DFT results

## InBiTe<sub>2</sub> (#160), (11-20) facet, film thickness 6.6 Å
PBEsol results
specific surface energy: 0.37 J/m2

## ScCuSSe (C2/m), (100) surface, 6.2 Å film
r2SCAN results
specific surface energy: 0.37 J/m2

## ZrTiMn4 (P-3m1), (10-10) surface, 8.3 Å film
PBEsol results
specific surface energy: 2.83 J/m2

## MnFe<sub>2</sub>Ni (#156), (11-20) facet, film thickness 6.1 Å
r2SCAN results
remark: doubtful: the cells may differ in a second way, such as a distortion that only some of them made, so their differences needn't come from the stated change
specific surface energy: 1.78 J/m2

## HfInSe<sub>2</sub> (#160), (11-20) facet, film thickness 7.2 Å
PBEsol results
specific surface energy: 0.66 J/m2

## PtNi2Cu3 (P-6m2), (11-20) surface, 7.7 Å film
PBEsol results
specific surface energy: 2.11 J/m2

## Fe<sub>2</sub>Zr<sub>3</sub>Si<sub>4</sub> (#12), (010) facet, film thickness 5.8 Å
PBEsol results
specific surface energy: 2.36 J/m2

## Ti<sub>2</sub>Fe<sub>3</sub>Pt<sub>4</sub> (#12), (001) facet, film thickness 23.0 Å
EAM (force field) results
specific surface energy: 2.48 J/m2

## Cu2O (Cmcm), (100) surface, 5.5 Å film
r2SCAN+D4 results
specific surface energy: 1.27 J/m2

## Ga3NP2 (Imm2), (010) surface, 5.5 Å film
r2SCAN+rVV10 results
specific surface energy: 1.21 J/m2

## Nb<sub>4</sub>GaGe (#124), (101) facet, film thickness 4.0 Å
vdW-DF2 results
remark: doubtful: it includes the strain energy of another functional's geometry
specific surface energy: 1.41 J/m2

## ordered Ga<sub>0.5</sub>Al<sub>1.5</sub>NP (#156), (11-20) facet, film thickness 3.5 Å
PET-OMAD-S (machine-learned potential) results
specific surface energy: 0.53 J/m2

## Nb10Ge7 (P-31m), (10-10) surface, 13.4 Å film
HSE12s results
remark: doubtful: it includes the strain energy of another functional's geometry
specific surface energy: 2.14 J/m2

## NaCuF<sub>3</sub> (#62), (100) facet, film thickness 11.1 Å
r2SCAN results
specific surface energy: 0.41 J/m2

## BeZnTe<sub>2</sub> (#8), (010) facet, film thickness 10.3 Å
HSE06 results
specific surface energy: 0.32 J/m2

## Cd5S3SeTe (Imm2), (010) surface, 6.4 Å film
BEEF-vdW results
remark: doubtful: it includes the strain energy of another functional's geometry
specific surface energy: 0.36 J/m2

## scrutinyite (PbO<sub>2</sub>), (010) facet, film thickness 8.9 Å
LDA results
remark: doubtful: it includes the strain energy of another functional's geometry
specific surface energy: 1.33 J/m2

## SrZrPt<sub>2</sub> (#123), (110) facet, film thickness 4.8 Å
HSE06 results
remark: doubtful: it includes the strain energy of another functional's geometry
specific surface energy: 0.88 J/m2

## Au<sub>3</sub>GaSn (#11), (010) facet, film thickness 8.4 Å
PET-MAD-S 1.6 (machine-learned potential) results
specific surface energy: 0.76 J/m2

## LuBiO4 (P2/c), (010) surface, 10.8 Å film
r2SCAN+SOC results
remark: doubtful: it includes the strain energy of another functional's geometry
specific surface energy: 1.26 J/m2

## AlY (#221), (110) facet, film thickness 10.1 Å
r2SCAN results
remark: doubtful: it includes the strain energy of another functional's geometry
specific surface energy: 1.12 J/m2

## Ta<sub>5</sub>W<sub>4</sub>Zn (#123), (101) facet, film thickness 9.5 Å
HISS results
remark: doubtful: it includes the strain energy of another functional's geometry
specific surface energy: 3.61 J/m2

## K<sub>2</sub>MgH<sub>4</sub> (#139), (100) facet, film thickness 10.0 Å
PBEsol+D3(BJ) results
remark: doubtful: it includes the strain energy of another functional's geometry
specific surface energy: 0.57 J/m2

## UReB4 (Cmmm), (010) surface, 4.6 Å film
N12 results
remark: doubtful: it includes the strain energy of another functional's geometry
specific surface energy: 3.24 J/m2

## TiTa<sub>2</sub>Ru<sub>4</sub>Al (#123), (110) facet, film thickness 4.4 Å
PET-MAD-S 1.6 (machine-learned potential) results
specific surface energy: 2.48 J/m2

## Ti<sub>2</sub>HfMoC<sub>4</sub> (#12), (010) facet, film thickness 6.2 Å
r2SCAN+SOC results
remark: doubtful: it includes the strain energy of another functional's geometry
specific surface energy: 3.28 J/m2

## CuAl<sub>11</sub> (#12), (100) facet, film thickness 7.2 Å
r2SCAN results
specific surface energy: 0.78 J/m2

## Sc<sub>3</sub>Pd<sub>2</sub>Cu (#164), (10-10) facet, film thickness 4.0 Å
PBEsol results
specific surface energy: 1.52 J/m2

## α-Na<sub>2</sub>UO<sub>4</sub>, (100) facet, film thickness 8.5 Å
r2SCAN+D3(BJ) results
specific surface energy: 0.76 J/m2

## LaAuZn<sub>2</sub>Ge (#107), (100) facet, film thickness 4.2 Å
PET-OMat-S (machine-learned potential) results
specific surface energy: 0.99 J/m2

## VCrRuGa (#216), (110) facet, film thickness 4.2 Å
PET-OMat-S (machine-learned potential) results
specific surface energy: 1.97 J/m2

## Ba4LaO5 (I4), (100) surface, 8.5 Å film
PBEsol results
specific surface energy: 0.51 J/m2